Calculated properties

βII-lithium cobalt silicate
functional: r2SCAN+U
modulus of rigidity: 50 GPa
Young's modulus of elasticity: 128 GPa

hexagonal ZrNiSn (zirconium nickel tin) (P-62m, #189), (30-32) facet, spin polarization neglected
functional: r²SCAN
WF: 4.03 eV

orthorhombic ScHf5Pd16Si7 (Pmm2, #25)
functional: r²SCAN
volume: 15.3 A^3/atom

rhombohedral BaLa9Ge2S8 (R-3m, #166)
functional: r²SCAN
mass density: 5.44 g/cc
energy above the convex hull of competing phases: 10 meV atom⁻¹
cohesive energy: 5.61 eV per atom
Fermi-level density of states: 0.45 per eV per atom

monoclinic BaTiN2 (P21/c, #14)
functional: HSE06
calculated minimum vertical gap between the valence and conduction bands: 2.56 eV
calculated band gap including spin-orbit coupling: 2.56 eV

wurtzite zinc sulfide (P63mc, #186)
functional: PBEsol-1/2
difference between the minimum direct gap and the fundamental gap in PBEsol-1/2: 0.00 eV

orthorhombic Mo2NiPt3 (Pmmn, #59)
functional: r²SCAN
E_f: -0.28 eV per atom

CaNbO3 (Pnma)
functional: PBEsol
volume: 12.1 A^3/atom

triclinic Mg3RuW4O16 (P-1, #2)
functional: r2SCAN+U
volume: 11.0 A^3/atom

La7YAl8O24 (Pm-3m), (100) surface
functional: r²SCAN
remark: may be polar
surface formation energy: 2.35 J m⁻²

(100)-oriented tetragonal FePd3 surface (P4/mmm, #123)
functional: r²SCAN
surface formation energy: 1.85 J m⁻²

(01-11)-oriented trigonal Li2BaSrP2 surface (P-3m1, #164)
functional: r²SCAN
remark: perhaps lowered by a distortion
surface formation energy: 0.69 J m⁻²

hexagonal Nb3IrB4 (P-6m2, #187)
functional: r²SCAN
volume: 11.1 A^3/atom

(10-11)-oriented trigonal PbInGe4N7 surface (P31c, #159)
functional: r²SCAN
remark: perhaps lowered by a distortion
surface formation energy: 1.54 J m⁻²

Cs12O3Te2 (P21/m)
functional: r2SCAN+rVV10
net magnetic moment μ: 0.00 μB/atom

hexagonal Hf5Si3N (P63/mcm, #193)
functional: r²SCAN
modulus of rigidity: 121 GPa
Young's modulus of elasticity: 295 GPa

Cs2MgS2 (Ibam)
functional: HSE06
calculated energy gap: 3.85 eV

triclinic GdSnI8O23Cl (P1, #1)
functional: r2SCAN+rVV10
remark: the magnetic order is undecided
largest atomic magnetic moment: 6.86 μB
magnetization: 0.15 T
min(E_non-FM) − EFM: 0.0 meV per magnetic atom

SrHf(BO3)2 (R-3c)
functional: HSE06
calculated energy gap: 7.18 eV

trigonal WMo2Fe3Ge3 (P3m1, #156)
functional: HSE06 with spin-orbit coupling
bandgap calculated using HSE06 with SOC: 0.61 eV

RbHfAsSe (R3m)
functional: r²SCAN
mass density: 6.37 g/cc
cohesive energy: 4.38 eV per atom

(41-50)-oriented trigonal Al13AsP10Se3 surface (P3, #143)
functional: r2SCAN+rVV10
remark: may be polar
surface formation energy: 1.04 J m⁻²

hexagonal TiCuSn (P63mc, #186)
functional: r²SCAN
calculated energy gap: 0.00 eV

tetragonal Ba2CaO2I2 (I4/mmm, #139)
functional: HSE06
calculated energy gap: 4.53 eV

cubic Mg3ZnO4 (I-43m, #217)
functional: HSE06
E_f: -2.45 eV per atom

(010)-oriented wurtz-stannite Li2CdSnS4 surface
functional: r²SCAN
surface formation energy: 0.24 J m⁻²

orthorhombic CsCu2VSe4 (Ama2, #40)
functional: an optimally tuned hybrid (PBE-based, with a spin-orbit correction)
calculated band gap indirectness (E_dir − Eg) from the optimally tuned hybrid: 0.13 eV

orthorhombic YNi4Ge (Cmmm, #65)
functional: r²SCAN
net magnetic moment μ: 0.00 μB/atom

orthorhombic Tl4RhRu3O14 (Pmma, #51)
functional: r²SCAN
remark: the magnetic order is undecided
net magnetic moment μ: 0.00 μB/atom

monoclinic GdTiTaO6 (gadolinium titanium tantalate) (P21/c, #14)
functional: r²SCAN
remark: the magnetic order is undecided
largest atomic magnetic moment: 6.88 μB
magnetization: 0.00 T
min(E_non-FM) − EFM: -1 meV per magnetic atom

rhombohedral NaGeB3 (R-3m, #166)
functional: r2SCAN+rVV10
calculated energy gap: 2.86 eV

BaB2O4 (R-3), (01-15) surface
functional: r2SCAN+rVV10
surface formation energy: 0.47 J m⁻²